Computed values

We ran rev-vdW-DF2 with HSE06 band edges on zirconium-site tungsten in ferroelectric orthorhombic zirconium(IV) oxide (Δμi = 0 for all elements, relative to the elemental phases) (remark: not checked against measurements) and found that its defect formation energy at mid-gap is 4.69 eV and its equilibrium charge state for a mid-gap Fermi level is 2 e. We ran B3LYP-D4/C-PCM with no outer waters on [Cu(C6H15NO3)(H2O)]+ in water (roughly tetrahedral, singlet, ligand bound by 2 alcohol OH and 1 amine N, protonated at alcohol O and coordinated alcohol O ×2; ligand, in any protonation state: triethanolamine) and found that its bond length d(Cu–N) to the amine donor is 2.139 Å, its shortest bond length from Cu to the ligand's alcohol OH is 2.203 Å, its longest bond length from Cu to the ligand's alcohol OH is 2.250 Å and its bond length R(Cu–OH₂) is 2.047 Å. We ran r²SCAN ΔSCF on an oxygen vacancy next to gallium-site indium in beta-gallium sesquioxide (charge 0, on the O site with 3 Ga at 1.84 to 1.94 Å and the Ga site with 4 O at 1.84 to 1.87 Å, atom: O with 2 Ga at 1.90 to 1.91 Å and 1 In at 2.08 Å, 2.1 Å from the defect) (remark: such values missed their lab check) and found that its O 1s XPS chemical shift vs. the equivalent site in the defect-free crystal is -0.71 eV, its O 1s core-level binding energy shift relative to the average over O sites in the perfect crystal is -0.93 eV, its initial-state contribution to the O 1s core-level shift relative to the same site in the perfect crystal is -0.51 eV and its screening contribution to the O 1s binding-energy shift with respect to the corresponding site in the pristine crystal is -0.20 eV. When the second transition state in the aqueous cleavage of the Si-O bond of C6H18O3Si3 (SMILES C[Si]1(C)O[Si](C)(C)[O:2][Si:1](C)(C)O1, between its mapped atoms) by acid hydrolysis with H3O⁺ (3 further explicit waters, etchant at 1 mol/L, associative path; at this point: Si-O breaks and H transfer) is calculated with B3LYP-D4/C-PCM, the internuclear distance of the scissile Si–O bond to the leaving group is 2.256 Å and the modulus of the imaginary frequency ωi is 57 1/cm. When the reaction of Si(OSiH3)(OH)2–OSiH3 (model compound for SiO2) with HF and the H3O⁺ ion that cleaves the Si–O linkage in water (1 M pre-complexed etchant, +3 explicit H2O, associative route) is calculated with r²SCAN-D4/SMD//B3LYP-D4 (remark: this method missed its lab check; the change with temperature is unreliable), the log10 of the reaction rate per bond in 1/s from the Eyring equation at 80 °C with the preassociated etchant complex at 1 M is 1.6. We ran r²SCAN on Hf on Al's site in alpha-Al2O3 (R-3c) (net spin 0 μB at charge -1 and 1 μB at charge -2) (remark: one charge would lose its carrier to a band; this method missed its lab check) and found that its (1-/2-) double acceptor level above the valence band is 7.17 eV and its (1-/2-) double acceptor level below the conduction band is -0.01 eV. We ran rev-vdW-DF2//r²SCAN+rVV10 on Si2Cl6 adsorbed on Si(100)-(2×1), with one Cl on each dimer atom (coverage 0.85 per nm², intact) (remark: not checked against measurements) and found that its adsorbate binding energy Eb (more negative = stronger binding) is -0.36 eV. When N at a subsurface interstitial site of the Al/Ni-terminated NiAl(110) surface (N coverage of 1.4 atoms/nm², most favorable site at most 2.15 Å beneath the surface) is calculated with rev-vdW-DF2, the frozen-host frequency of the lowest-lying of the three vibrational modes of the nitrogen atom is 282 1/cm, the frequency ν of the second stiffest of the three localized N modes with the host held fixed is 460 1/cm and the N local vibrational mode (LVM) frequency, highest of three, host frozen is 689 1/cm.